the Al3Sc(111) slab with one Ir atom substituted at the Sc site 2.6 Å below its Al/Sc-terminated surface was studied in RPBE on rescaled rev-vdW-DF2 geometries (remark: the same calculation in rev-vdW-DF2 missed its lab check on pure metals), where its energy to replace one scandium atom with iridium using the elemental solids as reservoirs equals 0.57 eV and its seg. energy (ref. like site at depth 4.9 Å, negative favors this site) equals -0.61 eV.